AlGa3P2As2 (Pm) by vdW-DF → formation energy referenced to the Pmc21 phases of Al2PAs and Ga2PAs 1.312 meV per atom
Al3GaP2As2 (Pm, no. 6) by GFN1-xTB (tight binding) → formation energy referenced to the Pmc21 phases of Al2PAs and Ga2PAs -29.25 meV per atom
AlGaPAs (Pmc21) by vdW-DF → formation energy referenced to the Pmc21 phases of Al2PAs and Ga2PAs 1.769 meV per atom